Calculated properties

GGA-PBEsol predicts that Ca2CuO2Br (R-3m) has a static dielectric constant of 8.
GGA-PBEsol gives Be2SnSiAs4 (I-4) (remark: doubtful) a static dielectric constant of 14.
r²SCAN gives CsK2F3 (P-3m1, trigonal) a static dielectric constant of 7.
GGA-PBEsol predicts that Ga2Al3N5 (R3m, rhombohedral) has a static dielectric constant of 9.
r²SCAN+D3(BJ) gives Cs3RbTe2 (P-4m2, tetragonal) (under biaxial strain of +1.5% in the (001) plane) a static dielectric constant of 6.
GGA-PBEsol predicts that CsK2ScP2O8 (P-3m1, trigonal) ([11-20] axis strained uniaxially by +1.2%) has a static dielectric constant of 11.
r²SCAN+D3(BJ)-ATM predicts that magnesium orthogermanate (Mg2GeO4) (I-42d, tetragonal) has a static dielectric constant of 9.
r²SCAN gives rhombohedral Al4C3 (R-3m) (+1.8% shear strain between [0001] and [11-20]) a static dielectric constant of 16.
r²SCAN gives Ba2GeSe4 (Ama2, orthorhombic) ((001) biaxial strain, ε_∥ = -2.4%, ε_⊥ = 0) a static dielectric constant of 11.
GGA-PBEsol gives NaAlPH (P6_3mc, hexagonal) (at a pressure of 10 GPa) a static dielectric constant of 9.
GGA-PBEsol predicts that Al3PAsSb (C222) (remark: doubtful) has a static dielectric constant of 12.
r²SCAN gives calcium dioxide (CaO2) (Immm, orthorhombic) a static dielectric constant of 9.
GGA-PBEsol gives Zn6GeO8 (Fm-3m, cubic) (remark: doubtful) a static dielectric constant of 18.
r²SCAN gives Hf3GeO8 (Pmmm, orthorhombic) (remark: doubtful: two programs disagree under PBEsol) a static dielectric constant of 26.
GGA-PBEsol predicts that BaY2S2Se2 (Cccm, orthorhombic) (lattice fixed to that of BaIn2S2Se2) has a static dielectric constant of 11.
GGA-PBEsol predicts that La4Se3SCl4 (Pm, monoclinic) (under biaxial strain of +2.4% in the (001) plane) (remark: doubtful) has a static dielectric constant of 22.
GGA-PBEsol predicts that SrAl2Te4 (I422, tetragonal) has a static dielectric constant of 13.
r²SCAN predicts that LiYS2 (I4_1/amd, tetragonal) (under biaxial strain of +0.8% in the (001) plane) has a static dielectric constant of 22.
In the lab, unstrained TiO2 (phase not stated) shows a static permittivity of 85 (at 10 GHz). GGA-PBEsol predicts that ramsdellite titanium(IV) oxide ((100) biaxial strain, ε_∥ = +2.4%, ε_⊥ = 0) has a static dielectric constant of 210.
r²SCAN predicts that wurtsalt ZnZrN2 (P3m1, trigonal) has a static dielectric constant of 37.
N12 predicts that RbK2LaBr6 (R3) has a static dielectric constant of 6.
r²SCAN gives NaAuCdSiS2Se2 (P1, triclinic) a static dielectric constant of 9.
r²SCAN predicts that AgAlGeSe2S2 (C2) has a static dielectric constant of 9.
GGA-PBEsol predicts that MgZn3Se2STe (Cm, monoclinic) (remark: doubtful) has a static dielectric constant of 10.